VRbCsSe3 [C2/m, monoclinic] / r2SCAN+rVV10 shifted to the HSE06 gap / index of refraction for b-polarized light (589 nm): 2.04 / refractive index for 589 nm light polarised at an angle of 14° to the a-axis: 2.30 / n(589 nm) at 51° from c: 2.44
Sn2Sr5P6 [Pbam, orthorhombic] / r2SCAN+rVV10 shifted to the HSE06 gap / index of refraction along a at a wavelength of 589 nm: 3.34 / index of refraction for b-polarized light (589 nm): 3.41 / index of refraction for c-polarized light (589 nm): 3.41